First-principles data

Compound	Space group	Case	Functional	Result	experimental value
Zr2CS MAX phase	P63/mmc	P substituting for C, 1 in 8	DFT-PBE	density of states N(E) averaged over approximately E$_{F}$ ± 0.4 eV 0.260 states/eV per atom	-
(0001)-oriented trigonal Te surface	-	9.9 Å film	hybrid DFT (HSE06)	workfunction 4.4 eV	Te (A8, P3121): work function = 4.73 eV (thermionic)
Ge$_{7}$C	P-3m1	neutral germanium self-interstitial, 48-atom cell	GFN1-xTB (tight binding)	density of states N(E) averaged over approximately E$_{F}$ ± 0.4 eV 0.212 states/eV per atom	-
ZrHfBr$_{3}$Cl$_{5}$	P1	-	PET-MAD-S 1.6+D3(BJ) (machine-learned potential)	V/N 29 Å3/atom	-